DFT results

bare RuAl(110), F atom (bonded to B, and to Ru of the surface; one of 2 alike) of intact adsorbed BF3, coverage 1.00 per nm²
functional: r2SCAN on r2SCAN+rVV10 geometries
Bader charge of F (ground state): -0.84 e
Bader charge of F (with the core hole, counting its charge): -0.07 e
adsorbate's gain of Bader electrons with the core hole (which overstates the charge transfer): 0.51

(0001) surface of ruthenium carrying 8.9 O per nm² on the terrace, etch step *RuO2 + *O → RuO3(g) (the Ru is an adatom, and takes O from the terrace), 1.01 nm² surface cell
functional: r2SCAN+rVV10
remark: not checked against measurements
activation barrier: 0.55 eV
reverse barrier (from the adsorbed products): 0.05 eV
overall barrier (largest rise from any state to a later one, desorption included): 4.19 eV

Re adatom on a free-standing 1H-MoS₂ monolayer containing a single top-layer S vacancy
functional: rev-vdW-DF2 on r2SCAN+rVV10 geometries
remark: the same calculation in r2SCAN+rVV10 missed its lab check
energy relative to an adatom on the pristine sheet (at the transition state for passing through): 0.41 eV

adsorbed Mo(OH)N on β-phase Mo₂N(001) with a mixed Mo–N termination
functional: rev-vdW-DF2
shortest bond from adsorbate Mo to surface Mo: 2.62 Å
shortest bond from adsorbate N to surface Mo: 1.98 Å
shortest bond from adsorbate O to surface Mo: 2.18 Å
Mo-N bond length within the adsorbate: 1.79 Å
Mo-O bond length within the adsorbate: 2.05 Å
O-H bond length within the adsorbate: 0.97 Å

one N atom replacing one O atom in a-In₂O₃, charge +1, as N bonded to an O, with O bonded to In at 2.13 Å, In at 2.31 Å, and N bonded to In at 2.15 Å, In at 2.18 Å, In at 2.18 Å
functional: DFT (r2SCAN)
remark: a learned potential made the glass
O-N bond length: 1.518 Å
highest harmonic wavenumber of the defect's atoms, with the host held: 796 cm-1
Bader charge of that O: -0.88 e
Bader charge of that N: -0.84 e

(0001) face of beta-Si₃N₄ bearing 6.0 fluorine atoms and 6.0 NH per square nanometer, ligand transfer F* + BCl3 → Cl* + BFCl2, which hands Cl to a top Si atom (originally bonded to 3 N and 1 F), 1.50 nm² surface cell
functional: transition-state theory on ωB97M-V//r2SCAN+rVV10
remark: r2SCAN+rVV10 missed its lab check on barriers
log10 of the rate of crossing the barrier in s⁻¹ (from the gas at 1 Torr, per free site, 150 °C): -13.4
log10 of the rate of crossing the barrier in s⁻¹ (from the gas at 1 Torr, per free site, 250 °C): -10.7
log10 of the rate of crossing the barrier in s⁻¹ (from the gas at 1 Torr, per free site, 350 °C): -8.8
log10 of the rate constant of crossing the barrier in s⁻¹ (from the adsorbed state, 150 °C): -7.0
log10 of the rate constant of crossing the barrier in s⁻¹ (from the adsorbed state, 250 °C): -3.5
log10 of the rate constant of crossing the barrier in s⁻¹ (from the adsorbed state, 350 °C): -1.1

bare AlN(10-10), Cl atom (bonded to Al of the surface) of reacted MoO2Cl2 (split into ClMoO2 (on Al and N) and Cl (on Al)), coverage 1.08 per nm²
functional: PBEsol ΔSCF on r2SCAN+rVV10 geometries
remark: not checked against measurements; other products may be lower
core-level Cl 2p3/2 binding-energy shift (relative to Cl bonded to Mo in gaseous MoO2Cl2): -3.70 eV

isolated slab with 6 metal-atom layers built from bulk P21/c HfO₂ in the (010) orientation, 3 H₂O(ads) per side per cell, cell area 26 Å²
functional: r2SCAN+rVV10
remark: the same calculation in HSE06 missed its lab check; some molecules are loosely bound and turn easily; sensitive to the arrangement of H; the k-mesh can miss a band edge
ionisation energy (from the bulk band edge, mean of both faces): 5.71 eV

aqueous-phase conversion of [Bi(H₂O)₈]³⁺ to [Bi(C₂H₃O₂)(H₂O)₆]²⁺ by uptake of C₂H₃O₂⁻ and loss of 2 H₂O, ligand, in any protonation state: acetate
functional: ωB97M-V/SMD//B3LYP-D4 with 12 explicit outer waters plus a DLPNO-CCSD(T) correction found without them
remark: the same calculation in ωB97M-V/SMD missed its lab check; the method's mean absolute error on like measurements is 2.3 log units; a structure keeps a stray imaginary mode
log10 of the binding constant at 25 °C: 6.6

Ir(111), with a quarter layer of O in fcc hollows (2×2), surface Ir atom (bonded to O and 9 Ir, and to N of the adsorbate; 1.1 Å below the adsorbate-free surface's top heavy atom) beside intact adsorbed aniline, coverage 0.98 per nm²
functional: r2SCAN on r2SCAN+rVV10 geometries
remark: a bond of the surface opens
Bader charge of Ir (ground state): 0.34 e
Bader charge of Ir (with the core hole, counting its charge): 0.17 e

dissociative attachment of a free electron to WHF₅ (gas phase, products WHF₄⁻ and F)
functional: PBE0-D3(BJ)//ωB97X-D3(BJ)
remark: not checked against measurements
thermochemical threshold energy at 0 K: 2.05 eV

reaction Ti(NH2)CpCl2* → Ti(NH2)CpCl* + Cl* on N/Ti-terminated TiN(100)
functional: harmonic transition-state theory on r2SCAN+rVV10//rev-vdW-DF2
remark: the same calculation in rev-vdW-DF2 missed its lab check on barriers
log10 of the forward rate constant in s⁻¹ (200 °C): 11.1
log10 of the forward rate constant in s⁻¹ (300 °C): 11.4
log10 of the forward rate constant in s⁻¹ (400 °C): 11.6
log10 of the backward rate constant in s⁻¹ (300 °C, per site at unit coverages): 8.3